Task: estimate the r2SCAN+U+rVV10 result for Cu(IO3)2 (space group P21).
Answer: G-modulus 23 GPa and elastic modulus 58 GPa

Q: What does hybrid DFT (HSE06) give for orthorhombic perovskite ErAlO$_{3}$ (remark: 4f levels left out)?
A: The calculated smallest direct gap is 7.83 eV.

Task: estimate the HSEsol result for Sr$_{2}$Cu$_{2}$CoO$_{2}$S$_{2}$ (space group I4/mmm, tetragonal).
Answer: calculated smallest direct gap 2.67 eV, ρ$_{calc}$ 5.59 g/cm³ and energy relative to competing phases 2 meV atom⁻¹

Task: estimate the DD-RSH-CAM with spin-orbit coupling result for chalcopyrite-type ZnGeP$_{2}$.
Answer: calculated minimum direct energy gap less the fundamental gap with the dielectric-dependent range-separated hybrid DD-RSH-CAM 0.12 eV

Q: What does DFT (r2SCAN) give for GdNi2 (space group Fd-3m)?
A: The magnetic moment per atom is 2.35 μ_B/atom.
As measured, it has a saturation moment per atom of 2.37 μB (cubic, low temperature, magnetization).

Q: What does DFT-LDA give for Mg$_{3}$In (space group P6$_{3}$/mmc, hexagonal)?
A: The mean atomic volume is 21.2 Å³/atom.

Q: What does hybrid DFT (HSE06) give for CaMgF$_{4}$ (space group Cmc2$_{1}$, orthorhombic)?
A: The calculated smallest direct gap is 9.10 eV.

Q: What does DFT (r2SCAN) give for cupromolybdite (Cu$_{3}$Mo$_{2}$O$_{9}$)?
A: The ρ$_{calc}$ is 4.51 g/cm³, the energy relative to competing phases is 10 meV atom⁻¹ and the E$_{coh}$ per atom is 4.98 eV/atom.